DFT results

1. polar orthorhombic HfO₂ (space group Pca2₁), Sc(Hf)–V(O), +2 charge state, spin-1/2, at the O site with 3 Hf neighbors at an average distance of 2.10 Å, near-C1 symmetry: HSE06 (remark: the electron may be partly the host's own) N↑ − N↓ summed over all Hf atoms -0.03 electrons, N↑ − N↓ summed over all O atoms 1.04 electrons, N↑ − N↓ summed over all Sc atoms -0.01 electrons